{"compound": "bond scission of adsorbed SiCH₃ that gives CH₃* and Si* on ruthenium (0001)", "method": "optB88-vdW//rev-vdW-DF2", "remark": "not checked against measurements", "energy of reaction with all species adsorbed separately [eV]": 0.40}